Task: estimate the DFT (PBEsol) result for the band of the O-H stretch of OH bonded to Hf (the 3rd highest in wavenumber of 3 such; one mode per cell) at the reacting site before the step Hf-O-H* + GaMe3 → Hf-O-GaMe2* + CH4 (earlier: HfCl4 binds at O-H and loses Cl as HCl, then H2O replaces the grafted group's Cl with OH, releasing HCl (three times)) on α-cristobalite SiO2(101) with 4.9 single silanols per nm² (1.6 nm² cell) (remark: not checked against measurements).
Answer: IR band intensity per simulation cell (electric field along the surface normal) 23 km/mol

Q: What does DFT (PBEsol) give for the band of the C-C stretch of CH3 bonded to C (mixed with the C-C stretch of CH2 bonded to C and Si; one mode per cell) at the reacting site after the step O-H* + Si(nPr)Cl3 → O-Si(nPr)Cl2* + HCl on hydroxyl-covered (0001) face of alpha-Al2O3 with 15.3 bridged OH groups/nm² (1.4 nm² surface cell) (remark: not checked against measurements; the product may have lower forms; rough, from few k-points)?
A: The infrared band strength per cell, summed over the two in-plane axes is 6.8 km/mol.

Q: What does DFT (PBEsol) give for the band of the antisymmetric C-H stretch of CH3 bonded to C (6 modes per cell) at the reacting site after the step Ge-H* + Hf(NEtMe)4 → Ge-Hf(NEtMe)3* + HNEtMe on H-terminated Ge(100)-(2×1) (one H per dimer atom) (1.3 nm² surface cell) (remark: not checked against measurements; the product may have lower forms)?
A: The IR band intensity per simulation cell (electric field along the surface normal) is 18 km/mol.

Task: estimate the DFT (PBEsol) result for the band of the antisymmetric N-H stretch of hydrogen-bonded NH2 bonded to Si (one mode per cell) at the reacting site before the step N-H* + SiMe3(NMe2) → N-SiMe3* + HNMe2 on a-Si3N4 surface (4.3 NH2 nm⁻², 4.3 NH nm⁻²) (1.2 nm² surface cell) (remark: not checked against measurements; one small patch, and a learned potential made the glass; rough, from few k-points).
Answer: infrared band strength per cell, summed over the two in-plane axes 94 km/mol

Task: estimate the rev-vdW-DF2 result for the band of the bend of GeH bonded to Ge and two Si (the lower in wavenumber of 2 such; one mode per cell) at the reacting site after the step H2O(g) → OH* + H* (at the two atoms of one dimer (bare Ge and bare Ge)) on otherwise H-covered Si(001)-2×1 (2.4 nm² cell) (remark: not checked against measurements; the product may have lower forms).
Answer: IR band intensity per simulation cell (electric field along the surface normal) 0.6 km/mol

Q: What does DFT (PBEsol) give for the band of the symmetric Ti-O stretch of O bonded to three Ru and Ti (mixed with the Ru-O stretch of O bonded to three Ru and Ti; one mode per cell) at the reacting site after the step TiCl4 → TiCl3* + Cl* on Ru(0001) covered by a quarter monolayer of hcp-hollow O in a (2×2) structure (1.0 nm² surface cell) (remark: not checked against measurements; the product may have lower forms)?
A: The IR band intensity per simulation cell (electric field along the surface normal) is 56 km/mol.

Q: What does DFT (PBEsol) give for the band of the rock of CH3 bonded to N (mixed with the antisymmetric N-C stretch of CH3 bonded to N; the 4th highest in wavenumber of 4 such; one mode per cell) at the reacting site before the step O-H* + O-SiMe2(NMe2)* → (O)2SiMe2* + HNMe2 (earlier: SiMe2(NMe2)2 binds at O-H and loses NMe2 as HNMe2) on a-InGaZnO4 surface at a coverage of 6.9 OH/nm² (1.2 nm² surface cell) (remark: not checked against measurements; one small patch, and a learned potential made the glass; rough, from few k-points)?
A: The infrared band strength per cell, summed over the two in-plane axes is 19 km/mol.

Q: What does r2SCAN+rVV10 give for the band of the umbrella of CH3 bonded to Al (one mode per cell) at the reacting site after the step AlMe2(OiPr) → AlMe(OiPr)* + Me* on bare Mo(110) (1.1 nm² cell) (remark: not checked against measurements; the product may have lower forms)?
A: The IR band intensity per simulation cell (electric field along the surface normal) is 6.8 km/mol.

Q: What does DFT (PBEsol) give for the band of the symmetric Hf-O stretch of OH bonded to two Hf (mixed with the bend of OH bonded to two Hf; Hf-O stretch of OH bonded to two Hf; 2 modes per cell) at the reacting site after the step O-H* + HfCl4 → O-HfCl3* + HCl on hydroxylated m-HfO2(-111) with 2.3 terminal and 2.3 bridging OH groups per nm² (1.3 nm² surface cell) (remark: not checked against measurements; the product may have lower forms; less sure, as it couples to atoms that were held)?
A: The IR band intensity per simulation cell (electric field along the surface normal) is 31 km/mol.